DFT results

| Crystal | Space group | Theory | Formation energy per atom [eV atom⁻¹] |
|---|---|---|---|
| TiTaNbAl5 | P4/mmm | r²SCAN | -0.39 |